When Mo6BC3 in Amm2 is calculated with PET-OMAD-S (machine-learned potential), the lowest optical phonon frequency at Γ (imaginary shown as negative) is 111.1 cm^-1.
When La2AlRuS6 in P4/mmm, #123 is calculated with MACE-MPA-0 (machine-learned potential), the lowest optical phonon frequency at Γ (imaginary shown as negative) is -171.6 cm^-1.
When Hg3Bi2 in Pn-3m, #224 is calculated with PET-MAD-S 1.6 (machine-learned potential), the lowest optical phonon frequency at Γ (imaginary shown as negative) is -25.27 cm^-1.
When RuNi3Si2 in P-3m1 is calculated with SevenNet-0 (machine-learned potential), the lowest optical phonon frequency at Γ (imaginary shown as negative) is 83.07 cm^-1.
When TaNbSe8 in P422, #89 is calculated with MACE-MPA-0 (machine-learned potential), the lowest optical phonon frequency at Γ (imaginary shown as negative) is 82.31 cm^-1.
We ran rev-vdW-DF2 on cubic SrTiO3 (uniaxially strained by +1% along [111]) (remark: doubtful) and found that its lowest optical phonon frequency at Γ (imaginary shown as negative) is -134.9 cm^-1.
When ZnGeN2 in R-3m, #166 is calculated with PET-OMAD-S+D3(BJ) (machine-learned potential), the lowest optical phonon frequency at Γ (imaginary shown as negative) is 114.9 cm^-1.
When Pb4SnSeTe4 in Imm2, #44 is calculated with GFN1-xTB (tight binding), the lowest optical phonon frequency at Γ (imaginary shown as negative) is -66.09 cm^-1.
When Ga3Al3As5Sb in P3m1, #156 is calculated with GFN1-xTB (tight binding), the lowest optical phonon frequency at Γ (imaginary shown as negative) is 24.24 cm^-1.
When Ca2TiMnO6 in P4/mmm, #123 is calculated with PET-OMat-S (machine-learned potential) (remark: not the ground state), the lowest optical phonon frequency at Γ (imaginary shown as negative) is -91.27 cm^-1.
When a sheet of InGaSe2 (uniaxial strain of +1.6% in the sheet plane, transverse to the shortest primitive vector) is calculated with PBE, the lowest optical phonon frequency at Γ (imaginary shown as negative) is 44.13 cm^-1.
When 2H-SiGe (uniaxially strained by +2.4% along [11-20]) is calculated with BLYP, the lowest optical phonon frequency at Γ (imaginary shown as negative) is 74.59 cm^-1.
We ran PBE on MgZnO2 in P3m1, #156 (+1% isotropic strain within the (0001) plane) and found that its lowest optical phonon frequency at Γ (imaginary shown as negative) is 135.4 cm^-1, its average high-frequency dielectric constant is 3.793 and its n_avg (long-wavelength limit, mean over directions) is 1.948.
We ran MACE-MPA-0 (machine-learned potential) on MgZnSe2 in P3m1 and found that its lowest optical phonon frequency at Γ (imaginary shown as negative) is 27.60 cm^-1.
We ran PBE on cubic perovskite SrNbO3 in Pm-3m, #221 (uniaxially strained by -0.5% along [110]) and found that its lowest optical phonon frequency at Γ (imaginary shown as negative) is 82.55 cm^-1.
We ran MACE-MPA-0 (machine-learned potential) on Mn2PCl in P-6m2, #187 and found that its lowest optical phonon frequency at Γ (imaginary shown as negative) is 76.99 cm^-1.
When Ti5WC3 in Cm is calculated with GFN1-xTB (tight binding), the lowest optical phonon frequency at Γ (imaginary shown as negative) is 129.2 cm^-1.
When CuAu-I ordered InGaAs2 is calculated with PET-OMat-S (machine-learned potential), the lowest optical phonon frequency at Γ (imaginary shown as negative) is 53.63 cm^-1.
When Zn2SeTe in P3m1, #156 is calculated with Stillinger-Weber (force field), the lowest optical phonon frequency at Γ (imaginary shown as negative) is 76.20 cm^-1.
We ran PBEsol on Pd2Ru2GeSi in P-6m2, #187 and found that its lowest optical phonon frequency at Γ (imaginary shown as negative) is -62.34 cm^-1.
When anti-CdCl2-type Cs2O (-2.25% isotropic strain within the (0001) plane) is calculated with r2SCAN, the lowest optical phonon frequency at Γ (imaginary shown as negative) is 51.85 cm^-1.
We ran EAM (force field) on TiMoCu2 in P4mm, #99 (remark: doubtful: it relaxed to a cell whose proportions differ from the given one's by over 8%) and found that its lowest optical phonon frequency at Γ (imaginary shown as negative) is 148.2 cm^-1.
When HgS2 in Pa-3, #205 is calculated with MACE-MPA-0 (machine-learned potential), the lowest optical phonon frequency at Γ (imaginary shown as negative) is 26.26 cm^-1.
We ran GFN1-xTB (tight binding) on Ga3PAs2 in P3m1, #156 (+1% isotropic strain within the (0001) plane) and found that its lowest optical phonon frequency at Γ (imaginary shown as negative) is 46.86 cm^-1.
We ran MACE-MPA-0 (machine-learned potential) on GaSc5N6 in P-3m1, #164 and found that its lowest optical phonon frequency at Γ (imaginary shown as negative) is 86.03 cm^-1.
When IrCuAl2 in Cmmm, #65 is calculated with SevenNet-l3i5 (machine-learned potential), the lowest optical phonon frequency at Γ (imaginary shown as negative) is 52.63 cm^-1.
When BaSrTi2O6 in Amm2, #38 is calculated with r2SCAN, the lowest optical phonon frequency at Γ (imaginary shown as negative) is -61.97 cm^-1.
We ran PET-OMat-S (machine-learned potential) on CuPt-ordered Ga2AsSb (keeping the Al2AsSb lattice) and found that its lowest optical phonon frequency at Γ (imaginary shown as negative) is 49.15 cm^-1.
When Cs2AgScF6 in Fm-3m, #225 is calculated with MACE-MPA-0 (machine-learned potential), the lowest optical phonon frequency at Γ (imaginary shown as negative) is 54.86 cm^-1.
We ran PBEsol on 3C-SiC in F-43m, #216 (-1.5% isotropic strain within the (110) plane) and found that its lowest optical phonon frequency at Γ (imaginary shown as negative) is 798.7 cm^-1, its average high-frequency dielectric constant is 7.012 and its n_avg (long-wavelength limit, mean over directions) is 2.648. As measured, unstrained SiC (3C, F-43m) has an electronic permittivity of 6.52 (index squared extrapolated to zero photon energy, refractive index extrapolation). As measured, unstrained SiC (cubic, F-43m) has a refractive index of 2.65 (at 589 nm).
We ran SevenNet-0+D3(BJ) (machine-learned potential) on LaSi2TaO8 in I-4m2, #119 (at a pressure of 2.5 GPa) and found that its lowest optical phonon frequency at Γ (imaginary shown as negative) is 70.79 cm^-1.
When HfVN2 in P-6m2, #187 (-1.2% isotropic strain within the (0001) plane) is calculated with PBEsol, the lowest optical phonon frequency at Γ (imaginary shown as negative) is 163.3 cm^-1.